Computed values

non-crystalline Al2O3 with 7.2 surface OH groups per square nanometer, full inhibitor layer of trimethylamine (bound by NMe3 → NMe3*), 1.11 nm² supercell, coverage of 0.9 molecules/nm² by transition-state theory on HSE06-D3(BJ)//r2SCAN+rVV10 (remark: r2SCAN+rVV10 missed its lab check on layers' densities and losses; another form might fill its gaps; one patch of a glass that a learned potential made; the slab has a lower form; this layer may not form) → log10 of the rate constant of molecular desorption in s⁻¹ (150 °C) 3.2, log10 of the rate constant of molecular desorption in s⁻¹ (250 °C) 5.9, log10 of the rate constant of molecular desorption in s⁻¹ (350 °C) 7.8, log10 of the rate constant of molecular desorption in s⁻¹ (450 °C) 9.1